Calculated properties

a-SiO2 with 1.4 free OH/nm², recoil ejection of Si from the surface, momentum imparted along the outward normal to Si lying 1.27 Å below the uppermost atom and held to the surface by 4 Si-O bonds, 1.45 nm² surface cell at 0 K / r2SCAN molecular dynamics (remark: not checked against measurements; a learned potential made the glass; from the kinematics of one elastic head-on hit from behind, so not a sputtering threshold) / minimum He ion energy to give the threshold recoil 52.3 eV / minimum Ne ion energy to give the threshold recoil 23.4 eV / minimum Ar ion energy to give the threshold recoil 23.5 eV / minimum Kr ion energy to give the threshold recoil 30.3 eV / minimum Xe ion energy to give the threshold recoil 39.3 eV / minimum electron energy to give the threshold recoil 237 keV